Calculated properties

When P_Si at the ESF on the (111) plane in SiC (silicon carbide) [F-43m, cubic] (defect charge of +1) is calculated with r2SCAN meta-GGA (remark: not checked against measurements), the dopant segregation energy at the site closest to the fault plane, taken from the side of the polar fault with the lower dopant energy, negative values meaning segregation is favored is 0.156 eV and the dopant segregation energy at the most favorable site near the fault, taken from the side of the polar fault with the lower dopant energy, negative values meaning segregation is favored is 0.026 eV.

We ran r2SCAN meta-GGA on yttrium on a ruthenium site at a coherent twin boundary (CTB) on (10-11) in Ru (ruthenium) [P6_3/mmc, hexagonal] (remark: not checked against measurements) and found that its E_seg at the tighter in-plane site of the fault, negative for binding is 0.334 eV and its ΔE_seg (most favorable site near the fault, negative = segregation favored) is -0.744 eV.